Ga dangling bond with two Sb and one O back-bond near the Al2O3/Ga-terminated GaSb(001) interface, 0.2 Å into the GaSb from interface 1, the upper cation-terminated (001) face of GaSb against Al2O3, total charge 0, reaction: Ga• + H2O → Ga-OH + H by RPBE (remark: one path at one site in one model; the released atom ends up bonded, not free; the products have a lower arrangement; not checked against measurements) => energy change from the isolated neutral dangling bond and gaseous H2O to the final state 0.80 eV
amorphous In-Ga-Zn oxide (In:Ga:Zn = 1:2:1), O atom (bonded to 1 In, 2 Ga and 1 Zn; 3.03 Å from the defect) at interstitial H (charge +1; as a hydroxyl; nearest metals Zn at 2.4 Å, Ga at 2.4 Å, In at 2.6 Å, In at 2.6 Å and In at 2.7 Å) by LAK on r²SCAN geometries (remark: such values missed their lab check; a learned potential made the glass) => ¹⁷O C_Q -2.54 MHz
low-cristobalite SiO2(101) (single-silanol coverage: 4.9 nm⁻²), band of the antisymmetric N-H stretch of NH2 bonded to Hf (one mode per cell) at the reacting site after the step O-HfBr3* + NH3 → O-HfBr2(NH2)* + HBr (earlier: HfBr4 binds at O-H and loses Br as HBr), lateral cell size 1.6 nm² by r²SCAN+rVV10 (remark: such values missed their lab check in r2SCAN+rVV10; the product may have lower forms) => wave number (harmonic) 3564 cm^-1, anharmonic wavenumber ν̃_anh (Morse approximation) 3407 cm^-1, harmonic wavenumber with deuterium substituted for hydrogen 2625 cm^-1
zinc-blende ZnS(110) with one H2S per top-layer Zn, one third dissociated to SH + H, surface S atom (bonded to 2 H and Zn; donating an H bond to Br, donating an H bond to S; level with the adsorbate-free surface's top heavy atom) beside reacted HBr (split into Br (on Zn) and H (on S)), surface coverage 0.82 nm⁻² by PBEsol ΔSCF on r²SCAN+rVV10 geometries (remark: its lab check passed, but had no case like this; the surface is metastable, as it has a lower form; other products may be lower) => BE(S 2p3/2) relative to E_vac of the surface prior to adsorption (single-line experimental calibration) 168.27 eV, S 2p3/2 BE shift from the substrate signal 1.80 eV
rhombohedral BaTiO3, Mo_i defect by DD-RSH-CAM (remark: a lower state may be missing; less sure for a partly filled d or f shell; a charge may not be stable; the guest may have taken a host atom's site; this method missed its lab check) => (5+/4+) CTL above the VBM 2.69 eV, (5+/4+) CTL below the CBM 2.50 eV, (4+/3+) CTL above the VBM 2.98 eV, (4+/3+) CTL below the CBM 2.21 eV, (3+/2+) CTL above the VBM 3.18 eV, (3+/2+) CTL below the CBM 2.01 eV
reaction ZrCp2Cl2* + SiCl3* → ZrCp2Cl* + SiCl4* on Si-terminated ZrSi2(021) (axes c < a < b) by harmonic transition-state theory on rev-vdW-DF2 (remark: this method missed its lab check on barriers) => common logarithm of the rate constant of the forward reaction in s⁻¹ per site, at 200 °C and unit coverages -0.7, common logarithm of the rate constant of the forward reaction in s⁻¹ per site, at 300 °C and unit coverages 1.7, common logarithm of the rate constant of the forward reaction in s⁻¹ per site, at 400 °C and unit coverages 3.2
fluorinated monoclinic HfO2(-111) surface at a F coverage of 18.3 nm⁻², reaction Hf(tfac)3* + F* + Htfac(g) → Hf(tfac)4* + HF(g) (tfac = trifluoroacetylacetonate) at a top Hf atom (originally bonded to 6 F; already out on the surface, 6.3 Å from its lattice site), on a reconstructed surface, cell area 1.31 nm² by r²SCAN+rVV10 (remark: not checked against measurements; a state may be metastable; crowded by its periodic images; includes a rearrangement of the surface; the surface has many rebuilt forms, and lower ones may exist; the surface is metastable, as it has a lower form) => reaction energy for uptake of the ligand -0.01 eV
splitting of surface-bound SiF2N(CH3)2 into surface-bound N(CH3)2 and SiF2 on the Si-terminated (210) face of HfSi (b shortest, a longest) by rev-vdW-DF2 (remark: this method missed its lab check) => activation barrier relative to the adsorbed reactant 0.70 eV
3C-SiC (F-43m, #216), B_C–O_C pair, 3C polytype, charge state +1, point group Cs by HSE06 at r²SCAN's lattice => average B–Si bond length over 3 bonds to the defect B 1.893 Å, average O–Si bond length over 3 bonds to the defect O 1.921 Å
amorphous indium-zinc oxide (1:1 In:Zn), Zn atom (bonded to 4 O at 1.85 to 2.05 Å), quenched structure 6, no defects by LAK on r²SCAN geometries (remark: such values missed their lab check; a learned potential made the glass) => electric quadrupole interaction constant C_Q(⁶⁷Zn) -26.5 MHz
water-phase oxidation of Ge-H in the SiGe model cluster GeH(SiH3)2-H by H2O2 with HCl, 3 extra explicit H2O, preassociated etchant at 1 mol/L, concerted oxidation by PBE0-D3(BJ)/SMD//B3LYP-D4 (remark: this method missed its lab check; the change with temperature is unreliable; B3LYP-D4 and ωB97M-V disagree, so the saddle may be misplaced; ωB97M-V's barriers for Ge and SiGe are far above those from measured etch rates) => log10 of the reaction rate per bond in 1/s from the Eyring equation at 80 °C with the preassociated etchant complex at 1 M -4.3
polar orthorhombic (Pca21) HfO2 with La on 6.25% of the cation sites and compensating vacancies on 1.56% of the O sites, clamped to the polar phase's (001) plane at -1% biaxial strain, in its own lowest orientation, one quasi-random Hf30La2O63 cell by HSE06 on r²SCAN+rVV10 geometries (remark: not checked against measurements) => computed bandgap energy (counting any defect levels) 5.08 eV